Calculated properties

* CuBiSF₂(100) surface (Cmcm), 3.8 Å thick layer: HSEsol ionization energy 6.7 eV
* RbTiSe2 (C2/c), (001) surface, 5.5 Å film: HSE03 ionization energy 5.1 eV
* Cd4S3Se (C2/m), (010) surface, 3.9 Å film: BEEF-vdW ionization energy 5.6 eV
* chalcopyrite zinc tin nitride(110) surface, 5.0 Å thick layer: AM05 ionization energy 5.1 eV
* Ba₂Se₃(110) surface (I4₁md), 12.8 Å thick layer: rev-vdW-DF2 ionization energy 4.8 eV
* Bi2Sb4Se4Te5 (Cm), sheet, 1 layer: HSE06+D3(BJ) (remark: doubtful) ionization energy 5.3 eV
* Sc2Bi2Sb2Te9, neutral Sb-on-Sc antisite (site 1 of 2) in a sheet, 30-atom cell: r2SCAN (remark: doubtful) ionization energy 5.4 eV
* YWN₃(001) surface (C2/c), 8.7 Å thick layer: HSE06 ionization energy 6.2 eV
* InSb₅Se₄Te₅ (Cm), ultrathin sheet, 1L: HSE06+D3 (remark: doubtful) ionization energy 5.3 eV
* Cs₂PoI₆(111) surface (Fm3̄m), 6.8 Å thick layer: HSE06 ionization energy 6.6 eV
* ordered Ga₀.₈Al₀.₂P(112̄0) surface (R3m), 5.8 Å thick layer: HSEsol ionization energy 6.0 eV
* cobalt phosphosulfide(010) surface (Pmn2₁), 4.4 Å thick layer: HISS ionization energy 5.7 eV
* AlBN₂(100) surface (P4̄m2), 12.6 Å thick layer: HSE12s ionization energy 6.5 eV
* BeCd₃Te₄(100) surface (I4̄2m), 6.3 Å thick layer: PBEsol ionization energy 5.1 eV
* TiSn₃S₂Se₆ (Cm), ultrathin sheet, 1L: r2SCAN+rVV10+SOC ionization energy 6.2 eV
* Cs₂PbF₂Cl₂(100) surface (I4/mmm), 9.7 Å thick layer: r2SCAN+SOC ionization energy 5.6 eV